First-principles data

Task: estimate the HSE06 hybrid DFT result for BiMg₃Y₄(11-20) surface in R-3m (10.6 Å thin film).
Answer: workfunction 3.63 eV

Q: What does SevenNet-0 (machine-learned potential) give for Sm2BiO2 in I4/mmm?
A: The volume is 22.0 Å³/atom.